Relaxed structures from a DFT study of interstitial Ta in Al2SbAs (P-4m2)

They can include metastable forms and reference structures, such as a clean host or a free molecule. Learned potentials proposed many of the starting structures, and made any amorphous part.

A periodic cell (Al24As12Sb12Ta, charge +3, atomic moments summing to 1.2 μB), relaxed in r2SCAN+rVV10:
49
Lattice="-4.1789 -8.3578 -5.9181 4.1789 -8.3578 5.9181 -8.3578 4.1789 5.9181" pbc="T T T"
As -2.097 -10.497 -2.95
As -6.334 -6.298 -2.899
Al -2.14 -12.589 -1.617
Al -6.261 -8.412 -1.572
Al -2.102 -8.43 -1.611
Al -6.24 -4.17 -1.614
Al -2.112 -4.179 -1.624
Sb -4.179 -12.541 0.034
Sb -0.02 -12.541 -0.008
Sb -8.325 -8.379 0.046
Sb -4.175 -8.363 0.012
Sb -0.014 -8.376 -0.017
Sb -8.343 -4.203 0.02
Sb -4.18 -4.204 -0.003
Sb -0.033 -4.217 -0.011
Sb -0.026 -0.057 -0.014
Al -0.145 -14.666 1.65
Al -4.137 -10.45 1.605
Al 0.011 -10.431 1.617
Al -8.379 -6.309 1.645
Al -4.131 -6.28 1.585
Al -0.044 -6.3 1.592
Al 0.008 -2.161 1.623
Al -4.108 -2.113 1.573
Al -8.187 -2.151 1.748
As 2.05 -6.29 2.95
As -6.238 -6.173 2.923
As -10.446 -2.128 2.898
As -2.075 -10.469 2.96
As 2.074 -10.452 2.976
As -6.258 -10.434 3.033
As -2.099 -6.29 2.991
As -6.134 -2.092 3.035
As -2.066 -2.111 2.97
Al -6.31 -8.22 4.217
Al -6.278 -12.672 4.254
Al -2.072 -8.393 4.3
Al 2.031 -8.347 4.294
Al -2.067 -4.197 4.326
Al -6.234 -4.17 4.4
Al -6.255 -0.016 4.399
Ta -6.252 -10.451 5.937
Sb -4.193 -8.387 5.936
Sb -0.015 -8.38 5.931
Sb -4.124 -4.199 5.964
Al -0.004 -6.289 7.49
Al -4.216 -6.273 7.557
Al -4.218 -2.11 7.558
As -2.083 -6.36 8.858

A periodic cell (Al24As12Sb12Ta, charge +1, atomic moments summing to 1.1 μB), relaxed in r2SCAN+rVV10:
49
Lattice="-4.1789 -8.3578 -5.9181 4.1789 -8.3578 5.9181 -8.3578 4.1789 5.9181" pbc="T T T"
As -2.098 -10.448 -2.97
As -6.292 -6.288 -2.951
Al -2.113 -12.542 -1.635
Al -6.266 -8.379 -1.589
Al -2.092 -8.386 -1.604
Al -6.25 -4.17 -1.634
Al -2.114 -4.164 -1.619
Sb -4.173 -12.532 -0.001
Sb -0.047 -12.491 -0.006
Sb -4.178 -8.364 0.006
Sb -0.01 -8.362 -0.003
Sb -8.344 -8.344 0.016
Sb -8.33 -4.191 -0.016
Sb -4.188 -4.19 -0.004
Sb -0.023 -4.18 -0.016
Al -0.061 -14.589 1.629
Al -4.156 -10.456 1.603
Al 0.011 -10.426 1.619
Al -8.368 -6.26 1.615
Al -4.16 -6.272 1.587
Al -0.025 -6.267 1.581
Al -4.157 -2.099 1.58
Al 0.003 -2.103 1.599
Al -8.282 -2.118 1.675
As 2.071 -6.257 2.936
As -6.256 -6.227 2.948
As -10.45 -2.1 2.946
As -6.251 -10.443 2.999
As -2.081 -10.443 2.956
As 2.086 -10.432 2.973
As -2.094 -6.269 2.97
As -6.218 -2.096 2.996
As -2.083 -2.091 2.956
Al -6.228 -12.629 4.242
Al -2.079 -8.368 4.305
Al -6.312 -8.273 4.282
Al 2.08 -8.32 4.297
Al -2.083 -4.178 4.319
Al -6.253 -4.177 4.364
Al -6.264 -0.007 4.354
Ta -6.265 -10.445 5.927
Sb 0.008 -8.374 5.908
Sb -4.172 -8.345 5.923
Sb -4.153 -4.166 5.946
Al -4.212 -6.258 7.527
Al 0.007 -6.281 7.475
Al -4.185 -2.069 7.54
As -2.081 -6.327 8.839
Sb -4.168 -4.204 11.806

A periodic cell (Al24As12Sb12Ta, charge +1, atomic moments summing to 2 μB), relaxed in r2SCAN+rVV10:
49
Lattice="-4.1789 -8.3578 -5.9181 4.1789 -8.3578 5.9181 -8.3578 4.1789 5.9181" pbc="T T T"
As -2.083 -10.483 -2.935
As -6.383 -6.298 -2.904
Al -2.118 -12.579 -1.594
Al -6.281 -8.403 -1.57
Al -2.1 -8.397 -1.603
Al -6.262 -4.172 -1.607
Al -2.09 -4.193 -1.629
Sb -0.014 -12.546 0.012
Sb -4.185 -8.367 0.014
Sb -8.353 -4.198 0.009
Sb -4.169 -4.208 -0.021
Sb -0.011 -4.211 -0.008
Sb -0.004 -0.047 0.001
Sb -8.335 -8.377 0.061
Al -4.169 -10.457 1.616
Al 0.015 -10.437 1.607
Al -8.37 -6.28 1.633
Al -4.158 -6.271 1.591
Al -0.029 -6.289 1.599
Al -4.106 -2.12 1.574
Al 0.025 -2.142 1.621
Al -0.148 -14.661 1.69
Al -8.22 -2.095 1.7
As -2.081 -10.468 2.948
As -6.253 -6.17 2.94
As -10.459 -2.121 2.905
As -6.257 -10.452 3.044
As 2.08 -10.454 2.972
As -2.098 -6.286 2.983
As 2.067 -6.284 2.96
As -6.142 -2.113 2.995
As -2.058 -2.112 2.969
Al -6.267 -12.689 4.231
Al -6.269 -8.233 4.24
Al -2.075 -8.393 4.3
Al 2.074 -8.353 4.307
Al -2.083 -4.196 4.333
Al -6.231 -4.161 4.373
Al -6.241 -0.063 4.375
Ta -6.272 -10.465 5.936
Sb -4.176 -8.359 5.916
Sb 0.002 -8.391 5.909
Sb -8.361 -4.188 5.907
Sb -4.144 -4.192 5.972
Sb -0.008 -4.195 5.95
Al -4.213 -6.287 7.545
Al -0.045 -6.312 7.494
Al -4.186 -2.108 7.573
As -2.108 -6.407 8.866

A periodic cell (Al24As12Sb12Ta, charge -1), relaxed in r2SCAN+rVV10:
49
Lattice="-4.1789 -8.3578 -5.9181 4.1789 -8.3578 5.9181 -8.3578 4.1789 5.9181" pbc="T T T"
As -2.11 -10.446 -2.954
As -6.261 -6.283 -2.974
As -2.091 -6.277 -2.952
Al -2.095 -12.552 -1.626
Al -6.278 -8.367 -1.595
Al -2.098 -8.369 -1.608
Al -6.258 -4.17 -1.629
Al -2.091 -4.176 -1.624
Sb -0.034 -12.514 -0.009
Sb -4.185 -8.361 0.005
Sb -0.012 -8.366 0.002
Sb -8.353 -8.348 0.022
Sb -8.309 -4.196 0.005
Sb -4.174 -4.184 -0.01
Sb -0.011 -4.168 -0.003
Al -0.015 -14.642 1.605
Al -4.168 -10.455 1.601
Al 0.008 -10.455 1.603
Al -8.377 -6.255 1.619
Al -4.176 -6.264 1.597
Al -0.009 -6.265 1.576
Al -8.326 -2.085 1.641
Al -4.181 -2.091 1.582
Al -0.01 -2.083 1.607
As -2.086 -10.443 2.948
As -6.253 -10.428 2.954
As 2.079 -10.443 2.967
As -6.266 -6.259 2.973
As -2.085 -6.267 2.955
As -6.254 -2.086 2.981
As -2.103 -2.097 2.966
Al -6.237 -12.556 4.278
Al -2.097 -8.363 4.309
Al -6.258 -8.331 4.3
Al 2.096 -8.338 4.298
Al -6.267 -4.183 4.341
Al -2.1 -4.188 4.323
Al -6.263 0.015 4.34
Ta -6.258 -10.447 5.923
Sb 0.006 -8.365 5.897
Sb -4.156 -8.316 5.937
Sb -4.179 -4.18 5.939
Sb 0.001 -4.179 5.909
Sb -8.358 4.136 5.886
Al -4.194 -6.264 7.546
Al 0.011 -6.279 7.49
Al -4.173 -2.087 7.532
As -2.067 -6.273 8.875
As -6.277 -2.088 8.851

A periodic cell (Al24As12Sb12Ta, charge -1, atomic moments summing to 0.9 μB), relaxed in r2SCAN+rVV10:
49
Lattice="-4.1789 -8.3578 -5.9181 4.1789 -8.3578 5.9181 -8.3578 4.1789 5.9181" pbc="T T T"
As -2.096 -10.45 -2.964
As -6.302 -6.287 -2.968
Al -2.11 -12.543 -1.621
Al -6.274 -8.372 -1.598
Al -2.09 -8.369 -1.618
Al -6.249 -4.175 -1.637
Al -2.099 -4.182 -1.637
Sb -0.043 -12.499 -0.003
Sb -8.345 -8.35 0.022
Sb -4.182 -8.363 0.004
Sb -0.008 -8.356 -0.004
Sb -8.304 -4.211 -0.01
Sb -4.171 -4.19 -0.013
Sb -0.012 -4.191 -0.017
Al -0.063 -14.607 1.612
Al -4.177 -10.458 1.617
Al 0.008 -10.432 1.61
Al -8.361 -6.261 1.62
Al -4.169 -6.266 1.594
Al -0.019 -6.269 1.589
Al -8.292 -2.125 1.635
Al -4.151 -2.098 1.581
Al 0.014 -2.104 1.59
As 2.077 -6.26 2.943
As -10.459 -2.102 2.929
As -6.25 -10.428 3.018
As -2.086 -10.444 2.951
As 2.081 -10.434 2.973
As -2.095 -6.272 2.973
As -6.255 -6.217 2.964
As -6.219 -2.086 2.968
As -2.076 -2.092 2.951
Al -6.203 -12.618 4.271
Al -2.091 -8.374 4.317
Al -6.302 -8.271 4.295
Al 2.086 -8.327 4.309
Al -6.254 -4.155 4.342
Al -2.097 -4.178 4.319
Al -6.256 -0.011 4.337
Ta -6.263 -10.45 5.924
Sb 0.004 -8.368 5.904
Sb -4.177 -8.326 5.923
Sb -0.01 -4.178 5.92
Sb -8.347 4.144 5.887
Sb -4.165 -4.155 5.951
Al -4.215 -6.253 7.53
Al -0.021 -6.283 7.495
Al -4.166 -2.067 7.557
As -2.098 -6.319 8.862

A periodic cell (Al24As12Sb12Ta, charge +5), relaxed in r2SCAN+rVV10:
49
Lattice="-4.1789 -8.3578 -5.9181 4.1789 -8.3578 5.9181 -8.3578 4.1789 5.9181" pbc="T T T"
As -2.124 -10.442 -2.948
As -6.359 -6.307 -2.933
As -2.138 -6.326 -2.925
Al -6.124 -4.179 -1.74
Al -6.31 -8.384 -1.578
Al -2.112 -12.766 -1.483
Al -2.155 -4.005 -1.467
Al -2.127 -8.398 -1.337
Sb -8.291 -4.174 0.006
Sb -0.008 -4.223 -0.003
Sb -4.285 -8.383 0.062
Sb -4.252 -4.223 0.066
Ta -10.465 -4.201 1.54
Al -0.152 -14.546 1.629
Al -4.185 -10.485 1.609
Al -0.043 -10.462 1.601
Al -4.174 -6.313 1.647
Al -0.063 -6.293 1.623
Al -4.208 -2.093 1.606
Al -8.24 -6.386 1.671
Al -0.167 -2.214 1.653
Al -8.259 -1.994 1.692
As -6.258 -10.451 2.978
As -2.114 -10.436 2.958
As -6.227 -6.282 3.037
As -2.104 -6.298 2.988
As -6.237 -2.107 3.038
As -2.169 -2.11 3.015
Al -6.275 -12.555 4.216
Al 1.883 -8.378 4.162
Al -6.231 -8.391 4.34
Al -2.073 -8.371 4.331
Al -2.12 -4.224 4.32
Al -6.27 0.002 4.337
Al -6.237 -4.197 4.361
Sb -8.327 -8.354 5.903
Sb -4.157 -8.374 5.937
Sb 4.077 -8.387 5.895
Sb -8.304 -4.192 5.95
Sb -4.165 -4.199 5.936
Sb -0.042 -4.166 5.903
Sb -4.207 -0.023 5.94
Sb -0.001 -8.371 5.952
Al -4.156 -6.273 7.509
Al -0.041 -6.251 7.479
Al -4.144 -2.127 7.507
As -6.27 -6.296 8.82
As -6.259 -2.116 8.807
As -2.09 -6.299 8.891

A periodic cell (Al24As12Sb12Ta, atomic moments summing to 0.6 μB), relaxed in r2SCAN+rVV10:
49
Lattice="-4.1789 -8.3578 -5.9181 4.1789 -8.3578 5.9181 -8.3578 4.1789 5.9181" pbc="T T T"
As -2.106 -10.452 -2.963
As -6.281 -6.286 -2.964
Al -2.118 -12.545 -1.622
Al -6.269 -8.376 -1.595
Al -2.094 -8.377 -1.613
Al -6.239 -4.17 -1.634
Al -2.101 -4.172 -1.633
Sb -0.048 -12.495 -0.008
Sb -8.347 -8.355 0.017
Sb -4.181 -8.367 0.007
Sb -0.014 -8.356 -0.003
Sb -8.299 -4.217 -0.012
Sb -4.169 -4.193 -0.01
Sb -0.015 -4.187 -0.019
Al -0.056 -14.602 1.601
Al -4.164 -10.457 1.618
Al 0.016 -10.429 1.607
Al -8.375 -6.269 1.615
Al -4.166 -6.272 1.594
Al -0.02 -6.266 1.583
Al -8.299 -2.124 1.627
Al -4.166 -2.101 1.579
Al 0.006 -2.104 1.586
As -2.075 -10.443 2.95
As 2.072 -6.258 2.941
As -10.459 -2.1 2.939
As -6.249 -10.433 3.015
As 2.084 -10.429 2.975
As -2.092 -6.272 2.972
As -6.262 -6.234 2.958
As -6.24 -2.091 2.975
As -2.085 -2.094 2.951
Al -6.207 -12.619 4.282
Al -2.083 -8.373 4.315
Al -6.297 -8.273 4.311
Al 2.084 -8.32 4.309
Al -2.097 -4.179 4.321
Al -6.261 -0.002 4.341
Al -6.263 -4.17 4.351
Ta -6.257 -10.448 5.924
Sb 0.007 -8.369 5.91
Sb -4.164 -8.322 5.925
Sb -4.17 -4.154 5.946
Sb -0.01 -4.174 5.921
Al 0.001 -6.278 7.489
Al -4.215 -6.248 7.526
Al -4.174 -2.069 7.554
As -2.087 -6.306 8.852
Sb -4.168 -4.212 11.803

A periodic cell (Al24As12Sb12Ta, atomic moments summing to 1.4 μB), relaxed in r2SCAN+rVV10:
49
Lattice="-4.1789 -8.3578 -5.9181 4.1789 -8.3578 5.9181 -8.3578 4.1789 5.9181" pbc="T T T"
As -6.318 -6.287 -2.959
Al -2.106 -12.538 -1.633
Al -6.275 -8.373 -1.593
Al -2.089 -8.376 -1.604
Al -6.262 -4.175 -1.635
Al -2.108 -4.174 -1.625
Sb -4.175 -12.536 -0.001
Sb -0.042 -12.494 -0.005
Sb -4.184 -8.359 0.005
Sb -0.001 -8.361 -0.003
Sb -8.342 -8.34 0.027
Sb -8.343 -4.181 -0.019
Sb -4.186 -4.188 -0.012
Sb -0.018 -4.185 -0.014
Al -0.066 -14.594 1.641
Al -4.172 -10.456 1.606
Al 0.004 -10.431 1.619
Al -4.165 -6.263 1.589
Al -0.023 -6.268 1.587
Al -8.355 -6.245 1.618
Al -4.139 -2.097 1.578
Al 0.013 -2.102 1.6
Al -8.278 -2.114 1.686
As -10.446 -6.263 2.949
As -10.451 -2.102 2.941
As -6.251 -10.442 3.014
As -2.091 -10.444 2.954
As 2.082 -10.437 2.969
As -2.096 -6.267 2.972
As -6.25 -6.201 2.955
As -6.192 -2.094 2.985
As -2.072 -2.089 2.955
Al -6.232 -12.639 4.224
Al -2.087 -8.369 4.305
Al -6.312 -8.266 4.267
Al 2.086 -8.327 4.296
Al -2.087 -4.175 4.321
Al -6.243 -4.159 4.355
Al -6.256 -0.025 4.35
Ta -6.273 -10.446 5.928
Sb -4.181 -8.351 5.918
Sb 0.007 -8.373 5.898
Sb -8.344 4.15 5.889
Sb -4.153 -4.167 5.955
Al -4.212 -6.269 7.529
Al -0.02 -6.288 7.481
Al -4.171 -2.068 7.549
As -2.096 -6.357 8.847
As -6.281 -2.079 8.857

A periodic cell (Al24As12Sb12Ta, charge +2, atomic moments summing to 1.7 μB), relaxed in r2SCAN+rVV10:
49
Lattice="-4.1789 -8.3578 -5.9181 4.1789 -8.3578 5.9181 -8.3578 4.1789 5.9181" pbc="T T T"
As -2.097 -10.49 -2.944
As -6.338 -6.299 -2.897
Al -2.128 -12.583 -1.603
Al -6.268 -8.411 -1.566
Al -2.105 -8.416 -1.605
Al -6.24 -4.166 -1.607
Al -2.101 -4.18 -1.624
Sb -4.183 -12.545 0.032
Sb -0.022 -12.54 0.007
Sb -8.338 -8.383 0.044
Sb -4.178 -8.373 0.016
Sb -0.014 -8.371 -0.012
Sb -8.333 -4.214 0.012
Sb -4.169 -4.205 -0.005
Sb -0.023 -4.208 -0.01
Sb -0.013 -0.053 -0.004
Al -4.145 -10.457 1.616
Al 0.022 -10.433 1.609
Al -8.384 -6.303 1.632
Al -4.149 -6.281 1.589
Al -0.032 -6.29 1.592
Al -4.133 -2.117 1.583
Al 0.007 -2.147 1.622
Al -0.139 -14.657 1.661
Al -8.229 -2.106 1.682
As -6.256 -6.212 2.933
As -10.461 -2.122 2.912
As -6.255 -10.451 3.032
As -2.067 -10.465 2.955
As 2.084 -10.448 2.974
As -2.095 -6.286 2.983
As 2.059 -6.285 2.955
As -6.185 -2.109 3.009
As -2.075 -2.114 2.971
Al -6.258 -12.68 4.261
Al -2.059 -8.388 4.299
Al 2.059 -8.347 4.305
Al -6.268 -8.243 4.27
Al -2.078 -4.198 4.332
Al -6.247 -4.184 4.377
Al -6.256 -0.034 4.38
Ta -6.265 -10.468 5.936
Sb -4.159 -8.352 5.922
Sb 0.002 -8.386 5.928
Sb -4.147 -4.186 5.956
Al -4.213 -6.266 7.542
Al -0.009 -6.295 7.493
Al -4.202 -2.107 7.563
As -2.092 -6.362 8.855

A periodic cell (Al24As12Sb12Ta, charge +4, atomic moments summing to 0.6 μB), relaxed in r2SCAN+rVV10:
49
Lattice="-4.1789 -8.3578 -5.9181 4.1789 -8.3578 5.9181 -8.3578 4.1789 5.9181" pbc="T T T"
As -2.092 -10.489 -2.956
As -6.355 -6.31 -2.89
Al -2.138 -12.574 -1.624
Al -6.267 -8.425 -1.574
Al -2.096 -8.441 -1.602
Al -6.239 -4.168 -1.624
Al -2.123 -4.168 -1.616
Sb -4.176 -12.54 0.027
Sb -0.022 -12.538 0.012
Sb -8.328 -8.373 0.043
Sb -4.185 -8.364 0.011
Sb -0.011 -8.375 -0.006
Sb -8.359 -4.2 0
Sb -4.193 -4.213 0.003
Sb -0.038 -4.219 -0.011
Al -4.126 -10.457 1.61
Al 0.016 -10.415 1.638
Al -8.375 -6.306 1.647
Al -4.132 -6.288 1.595
Al -0.043 -6.297 1.601
Al 0.015 -2.162 1.618
Al -4.112 -2.119 1.577
Al -0.154 -14.634 1.684
Al -8.204 -2.134 1.751
As -6.238 -6.185 2.925
As -10.461 -2.125 2.901
As -6.252 -10.45 3.042
As -2.072 -10.463 2.965
As 2.079 -10.44 2.991
As -2.1 -6.287 2.995
As 2.055 -6.277 2.953
As -6.146 -2.113 3.027
As -2.065 -2.107 2.959
Al -6.251 -12.705 4.191
Al -6.315 -8.224 4.234
Al -2.054 -8.386 4.294
Al 2.041 -8.325 4.3
Al -2.063 -4.192 4.318
Al -6.24 -4.182 4.401
Al -6.262 -0.044 4.403
Ta -6.253 -10.462 5.936
Sb -4.188 -8.379 5.931
Sb -0.007 -8.391 5.931
Sb -8.339 4.141 5.893
Sb -4.12 -4.183 5.958
Al -0.003 -6.289 7.479
Al -4.231 -6.252 7.552
Al -4.221 -2.099 7.559
As -2.09 -6.409 8.83

A periodic cell (Al48As24Sb24Ta, charge +1, atomic moments summing to 1.2 μB), relaxed in r2SCAN+rVV10:
97
Lattice="0 8.3578 11.8363 8.3578 -12.5367 0 8.3578 12.5367 0" pbc="T T T"
Sb 4.184 -4.157 0.004
Sb 8.352 -4.194 0.002
Sb 12.539 -4.192 0
Ta 2.09 2.092 0.03
Sb 8.35 4.194 0
Sb 8.353 8.376 0.001
Al 8.36 -6.262 1.626
Al 4.177 -2.087 1.627
Al 8.359 -2.097 1.594
Al 12.539 -2.098 1.595
Al 8.375 2.087 1.574
Al 12.523 2.089 1.572
Al 4.165 6.274 1.621
Al 8.353 6.284 1.597
Al 12.54 6.284 1.595
Al 8.369 10.45 1.62
Al 8.308 -10.436 1.665
Al 4.23 2.079 1.669
As 6.265 -6.256 2.968
As 10.443 -6.248 2.973
As 6.276 -2.091 2.965
As 10.448 -2.086 2.957
As 2.091 2.093 2.987
As 6.307 2.081 2.977
As 10.449 2.086 2.953
As 14.591 2.083 2.976
As 6.262 6.277 2.961
As 10.447 6.266 2.952
As 6.268 10.448 2.959
As 10.449 10.438 2.97
Al 6.274 -4.171 4.338
Al 10.446 -4.158 4.338
Al 2.095 -0.023 4.323
Al 6.274 -0.02 4.342
Al 10.45 0 4.32
Al 14.622 -0.02 4.339
Al 2.082 4.211 4.321
Al 6.266 4.192 4.319
Al 10.445 4.177 4.312
Al 14.627 4.193 4.322
Al 10.445 8.342 4.327
Al 6.263 8.365 4.329
Sb 8.363 -4.158 5.939
Sb 4.178 0.005 5.919
Sb 8.372 -0.011 5.928
Sb 12.528 -0.015 5.932
Sb 4.175 4.177 5.903
Sb 8.356 4.182 5.904
Sb 12.537 4.183 5.903
Sb 16.712 4.174 5.914
Sb 4.176 8.374 5.931
Sb 8.356 8.357 5.915
Sb 12.535 8.351 5.915
Sb 8.365 12.544 5.912
Al 8.336 -6.269 7.499
Al 4.17 2.097 7.509
Al 8.335 2.095 7.493
Al 12.559 2.095 7.493
Al 4.202 6.265 7.492
Al 8.365 6.266 7.506
Al 12.531 6.264 7.508
Al 12.519 10.445 7.501
Al 8.379 10.451 7.5
Al 8.363 14.629 7.512
Al 8.355 -2.08 7.555
Al 4.184 10.446 7.553
As 10.447 2.151 8.831
As 2.091 6.206 8.831
As 6.249 -2.085 8.865
As 6.258 2.1 8.867
As 6.277 6.261 8.867
As 10.447 6.273 8.873
As 14.617 6.264 8.871
As 6.288 10.449 8.862
As 10.448 10.45 8.882
As 6.273 14.632 8.873
As 10.446 14.623 8.876
As 10.448 -2.089 8.97
Al 6.245 0.001 10.203
Al 10.436 0.129 10.201
Al 6.266 4.181 10.24
Al 14.625 4.181 10.241
Al 2.101 8.231 10.197
Al 6.29 8.362 10.199
Al 10.448 8.357 10.235
Al 14.608 8.366 10.205
Al 6.287 12.53 10.207
Al 10.443 12.54 10.24
Al 2.09 4.155 10.256
Al 10.445 4.205 10.254
Sb 8.33 0.023 11.819
Sb 4.205 8.34 11.815
Sb 8.354 8.347 11.828
Sb 12.543 8.346 11.829
Sb 16.7 8.344 11.814
Sb 4.197 12.551 11.821
Sb 12.54 12.551 11.833

A periodic cell (Al48As24Sb24Ta, charge -1), relaxed in r2SCAN+rVV10:
97
Lattice="0 8.3578 11.8363 8.3578 -12.5367 0 8.3578 12.5367 0" pbc="T T T"
Sb 4.187 -4.175 0.009
Sb 8.356 -4.178 0.007
Sb 12.547 -4.176 0.009
Ta 2.098 2.092 -0.001
Sb 8.359 8.357 0.007
Al 8.322 -10.444 1.598
Al 8.369 -6.263 1.615
Al 4.179 -2.088 1.615
Al 8.36 -2.082 1.596
Al 12.547 -2.08 1.596
Al 4.225 2.09 1.603
Al 8.366 2.088 1.576
Al 12.539 2.089 1.575
Al 4.176 6.274 1.614
Al 8.357 6.263 1.595
Al 12.547 6.264 1.591
Al 8.37 10.447 1.612
As 2.095 2.089 2.94
As 10.453 2.085 2.948
As 6.271 -6.255 2.966
As 10.452 -6.246 2.972
As 6.275 -2.1 2.968
As 10.453 -2.086 2.961
As 6.286 2.088 2.961
As 14.62 2.088 2.957
As 6.274 6.28 2.967
As 10.453 6.264 2.955
As 6.274 10.436 2.965
As 10.452 10.431 2.969
Al 6.278 -4.178 4.335
Al 10.451 -4.167 4.34
Al 2.098 0.003 4.289
Al 6.268 -0.009 4.32
Al 10.454 0.002 4.325
Al 14.637 -0.009 4.317
Al 2.092 4.178 4.285
Al 6.265 4.187 4.316
Al 10.45 4.172 4.312
Al 14.638 4.187 4.313
Al 10.452 8.347 4.329
Al 6.271 8.359 4.335
Sb 8.363 -4.164 5.936
Sb 4.174 0.001 5.912
Sb 8.359 -0.014 5.917
Sb 12.549 -0.009 5.918
Sb 0.014 4.191 5.907
Sb 4.172 4.188 5.904
Sb 8.36 4.169 5.91
Sb 12.544 4.172 5.905
Sb 4.185 8.371 5.934
Sb 8.365 8.358 5.925
Sb 12.541 8.354 5.923
Sb 8.377 12.538 5.906
Al 8.356 -6.263 7.518
Al 8.37 -2.083 7.549
Al 4.176 2.098 7.501
Al 8.353 2.08 7.512
Al 12.554 2.086 7.511
Al 4.192 6.269 7.514
Al 8.368 6.259 7.51
Al 12.538 6.258 7.509
Al 4.182 10.454 7.547
Al 8.375 10.455 7.512
Al 12.537 10.451 7.512
Al 8.37 14.634 7.498
As 6.266 -2.088 8.869
As 10.456 -2.088 8.9
As 6.26 2.095 8.866
As 10.454 2.102 8.871
As 2.095 6.257 8.878
As 6.284 6.263 8.871
As 10.453 6.265 8.875
As 14.62 6.263 8.871
As 6.287 10.449 8.865
As 10.456 10.449 8.882
As 6.288 14.631 8.867
As 10.45 14.629 8.871
Al 6.276 -0.001 10.219
Al 10.456 0.044 10.228
Al 6.27 4.178 10.239
Al 14.631 4.178 10.239
Al 2.097 8.314 10.232
Al 6.275 8.363 10.217
Al 10.452 8.355 10.237
Al 14.636 8.362 10.22
Al 6.273 12.533 10.219
Al 10.453 12.543 10.238
Al 2.094 4.171 10.252
Al 10.452 4.185 10.254
Sb 8.335 0.036 11.83
Sb 4.218 8.328 11.833
Sb 16.691 8.329 11.834
Sb 8.358 8.355 11.822
Sb 12.548 8.356 11.819
Sb 8.359 12.54 11.823
Sb 12.548 12.539 11.821
Sb 4.216 12.57 11.834

A periodic cell (Al48As24Sb24Ta, atomic moments summing to 0.6 μB), relaxed in r2SCAN+rVV10:
97
Lattice="0 8.3578 11.8363 8.3578 -12.5367 0 8.3578 12.5367 0" pbc="T T T"
Sb 8.343 -8.338 0.001
Sb 4.184 -4.16 0.011
Sb 8.353 -4.195 0.009
Sb 12.544 -4.195 0.011
Sb 4.203 -0.016 0
Sb 16.703 -0.012 0.002
Ta 2.095 2.094 0.001
Sb 4.204 4.202 -0.001
Sb 8.356 8.38 0.01
Al 8.318 -10.443 1.647
Al 8.361 -6.272 1.629
Al 4.181 -2.08 1.629
Al 8.357 -2.094 1.596
Al 12.543 -2.092 1.594
Al 4.219 2.094 1.644
Al 8.364 2.088 1.575
Al 12.53 2.091 1.574
Al 4.18 6.264 1.63
Al 8.357 6.278 1.594
Al 12.543 6.275 1.593
Al 8.363 10.46 1.628
As 10.447 2.088 2.948
As 6.263 -6.258 2.972
As 10.449 -6.251 2.974
As 6.277 -2.095 2.972
As 10.451 -2.088 2.957
As 2.088 2.091 2.96
As 6.292 2.089 2.973
As 14.602 2.089 2.971
As 6.278 6.279 2.971
As 10.45 6.269 2.953
As 6.265 10.442 2.97
As 10.45 10.439 2.972
Al 6.271 -4.177 4.338
Al 10.45 -4.165 4.338
Al 2.092 -0.006 4.31
Al 6.267 -0.01 4.332
Al 10.448 0.001 4.318
Al 14.63 -0.01 4.331
Al 2.091 4.192 4.306
Al 6.265 4.19 4.325
Al 10.447 4.177 4.311
Al 14.63 4.19 4.326
Al 10.45 8.349 4.329
Al 6.272 8.361 4.337
Sb 8.361 -4.168 5.929
Sb 4.173 0.006 5.919
Sb 8.361 -0.007 5.918
Sb 12.537 -0.005 5.916
Sb 0.008 4.185 5.912
Sb 4.173 4.183 5.911
Sb 8.359 4.175 5.909
Sb 12.537 4.173 5.909
Sb 4.184 8.371 5.93
Sb 8.365 8.358 5.925
Sb 12.535 8.358 5.925
Sb 8.37 12.54 5.916
Al 8.35 -6.265 7.511
Al 8.355 -2.085 7.53
Al 4.173 2.099 7.51
Al 8.349 2.088 7.506
Al 12.55 2.087 7.507
Al 4.192 6.269 7.508
Al 8.368 6.261 7.509
Al 12.531 6.261 7.509
Al 4.19 10.455 7.532
Al 8.376 10.453 7.511
Al 12.53 10.453 7.511
Al 8.366 14.634 7.506
As 6.263 -2.086 8.868
As 10.451 -2.09 8.881
As 6.261 2.1 8.868
As 10.448 2.114 8.865
As 2.092 6.245 8.866
As 6.28 6.261 8.869
As 10.449 6.266 8.881
As 14.618 6.262 8.869
As 6.284 10.45 8.865
As 10.453 10.45 8.888
As 6.279 14.637 8.868
As 10.447 14.631 8.879
Al 6.277 0.002 10.212
Al 10.454 0.042 10.194
Al 6.268 4.18 10.243
Al 14.628 4.181 10.244
Al 2.097 8.316 10.193
Al 6.268 8.361 10.209
Al 10.449 8.355 10.243
Al 14.638 8.361 10.211
Al 6.267 12.538 10.21
Al 10.448 12.544 10.245
Al 2.091 4.172 10.258
Al 10.448 4.187 10.26
Sb 8.347 8.349 11.826
Sb 12.555 8.353 11.823
Sb 8.346 12.547 11.828
Sb 12.553 12.547 11.824
